Calculated properties

Crystal  System  Theory  Average transverse effective charge Z*T of Ca [e]  Average transverse effective charge Z*T of Hf [e]  Average transverse effective charge Z*T of O [e]
monoclinic (P21/c) HfO2 with Ca on 3.12% of the cation sites and compensating vacancies on 1.56% of the O sites  clamped to the polar phase's (001) plane at -3% biaxial strain, in its own lowest orientation, one quasi-random Hf31CaO63 cell  r2SCAN+rVV10  2.59  5.12  -2.56